Calculated properties

LaScZn2 in P4/mmm, (110) slab, film 7.3 angstroms in thickness
functional: HSE12s
theoretical VBM–CBM gap: 0.0 eV

V5CoPt4 in P4/mmm
functional: vdW-DF3-opt2
theoretical VBM–CBM gap: 0.0 eV

TaSiTe in P4/nmm, 2D slab, thickness of 2 layers
functional: r²SCAN+rVV10
theoretical VBM–CBM gap: 0.0 eV

SnSe in I4/mmm
functional: HSE06
remark: doubtful
theoretical VBM–CBM gap: 0.4 eV
measured: SnSe (orthorhombic, Pnma): band gap 0.9 eV

BaGa4 in I4/mmm, (100) slab, film 9.1 angstroms in thickness
functional: r²SCAN+SOC
theoretical VBM–CBM gap: 0.0 eV

Au3Sn in Cmcm
functional: PBEsol
theoretical VBM–CBM gap: 0.0 eV

LaRhNP in P4/nmm, (100) surface, 7.8 Å film
functional: HSE06
theoretical VBM–CBM gap: 0.0 eV

Ag3ZnIn3 in P63/mmc, (0001) surface, 6.7 Å film
functional: PBEsol
theoretical VBM–CBM gap: 0.0 eV

MgNiSi in Pnma, (010) slab, film 9.9 angstroms in thickness
functional: PBEsol
theoretical VBM–CBM gap: 0.0 eV

MgZn2WN4 in I-42m, (100) slab, film 4.7 angstroms in thickness
functional: HSE06
theoretical VBM–CBM gap: 1.1 eV

CdHg6SeTe4S2 in Cm
functional: CAM-B3LYP
theoretical VBM–CBM gap: 2.1 eV

Pb2RuBiO6, thin (001)-oriented layer, ≈8-Å-thick layer with the outermost Pb substituted by Sr, indices in the ordered crystal's lattice basis
functional: HSE06
theoretical VBM–CBM gap: 1.8 eV